Computed values

SCAN gives $\mathrm{Si_{C}}$ (site 2 of 4) in HfTa$_2$C$_3$ [P2/m] (8.33% Si) a density of states N(E) averaged over approximately E$_F$ ± 0.4 eV of 0.284 states/eV per atom.
PBE gives $\mathrm{Nb_{Ti}}$ in delta-titanium mononitride (1 in 16) a density of states N(E) averaged over approximately E$_F$ ± 0.4 eV of 0.416 states/eV per atom.
PW91 gives a neutral Be-on-Si antisite in Be4NiSi [F-43m] (24-atom cell) (remark: doubtful: the average over energy may be far from the value at the Fermi level itself, and can even change the other way) a density of states N(E) averaged over approximately E$_F$ ± 0.4 eV of 0.223 states/eV per atom.
PBEsol predicts that $\mathrm{Mo_{Pd}}$ in merenskyite (palladium ditelluride) (under -1% of biaxial strain in the (0001) plane, 25% Mo) has a density of states N(E) averaged over approximately E$_F$ ± 0.4 eV of 0.592 states/eV per atom.
r2SCAN predicts that Sc$_2$TeSe [P3m1] has a density of states N(E) averaged over approximately E$_F$ ± 0.4 eV of 0.542 states/eV per atom.
r2SCAN predicts that neutral $\mathrm{V_{O}}$ (next to 1 Re and 1 W) in WReO$_6$ [P4/mmm] (32-atom cell) has a density of states N(E) averaged over approximately E$_F$ ± 0.4 eV of 0.250 states/eV per atom.
WC predicts that TiVSi4 [F222] has a density of states N(E) averaged over approximately E$_F$ ± 0.4 eV of 0.352 states/eV per atom.
AM05 predicts that Hg$_2$PbSnS$_4$ [Cmmm] has a density of states N(E) averaged over approximately E$_F$ ± 0.4 eV of 0.244 states/eV per atom.